[transition-state theory on r2SCAN+rVV10] Ru (0001), bare, triisobutylaluminium adsorbed on a full inhibitor layer of butanethiol (bound by BuSH → C4H9S* + ½ H2; 5.7 per nm²), less one molecule per cell,, 1.57 nm² cell (remark: not checked against measurements; with estimated vibrations): Arrhenius activation energy of molecular desorption at 250 °C = 0.68 eV, log10 of the prefactor of molecular desorption in s⁻¹ at 250 °C = 19.4, lg(k_des/s⁻¹), molecular desorption, T = 150 °C = 11.4, lg(k_des/s⁻¹), molecular desorption, T = 250 °C = 12.9
[transition-state theory on optB88-vdW//r2SCAN+rVV10] clean (100) surface of TiN, reaction Ru(chd)(CO)3 → Ru(chd)(CO)2* + CO* (Ru(chd)(CO)3 = tricarbonyl(1,3-cyclohexadiene)ruthenium) at a full inhibitor layer of ethanol (bound by EtOH → C2H5O* + ½ H2; 6.7 per nm²), less one molecule per cell,, 1.78 nm² cell, gas at 10 Pa (remark: not checked against measurements; an unconfirmed saddle; the product can fall back, so it assumes a further step that takes 1 s; with estimated vibrations): common logarithm of the net per-site reaction rate in s⁻¹ at 150 °C, competition from other reactions ignored = -22.4, common logarithm of the net per-site reaction rate in s⁻¹ at 250 °C, competition from other reactions ignored = -21.1, common logarithm of the net per-site reaction rate in s⁻¹ at 350 °C, competition from other reactions ignored = -20.1
[r2SCAN+rVV10] clean NiSi(010) facet (space group No. 62 in the Pnma setting, shortest lattice vector b), reaction Hf(NMe2)4 → C8H23HfN4* + H* (by C-H scission; Hf(NMe2)4 = tetrakis(dimethylamido)hafnium) at a full inhibitor layer of butanethiol (bound by BuSH → C4H9S* + H*; 4.4 per nm²), less one molecule per cell,, 1.13 nm² cell (remark: the inhibitors move aside, over an unknown barrier; the reference layer relaxed to a lower form; the slab has a lower form): Bader charge of the reacting Ni atom at the transition state = -0.30 e, Bader charge of the reacting Si atom at the transition state = 0.42 e, Bader charge of the reacting C atom at the transition state = 0.46 e, Bader charge of the reacting H atom at the transition state = -0.22 e
[transition-state theory on optB88-vdW//r2SCAN+rVV10] (0001)-oriented β-Si3N4 surface exposing 6.0 Si-H sites/nm² and 6.0 NH sites/nm², reaction N-H* + Hf(NMe2)4 → N-Hf(NMe2)3* + HNMe2 (Hf(NMe2)4 = tetrakis(dimethylamido)hafnium), 1.50 nm² cell, gas at 10 Pa (remark: r2SCAN+rVV10 missed its lab check on sticking probabilities): Arrhenius activation energy for reaction from the adsorbed state (250 °C) = 1.12 eV, log10 of the first-order rate constant for reaction of the adsorbed species, in s⁻¹, at 250 °C = -0.8, log10 of the back-reaction rate constant in s⁻¹ at 250 °C = 12.7, log10 of the reactive sticking probability at 250 °C = -13.5